Calculated properties

According to r2SCAN, V_O near the a-HfO2/a-In2O3 interface (0.3 Å from interface 2 in a-In2O3, coordinated by 2 Hf and 2 In) (remark: one site in one model; shallow levels aren't counted; the defect moves or rebonds away from this site; a lower structure may be missing) has a stable charge across the gap of amorphous In2O3 of 2 e.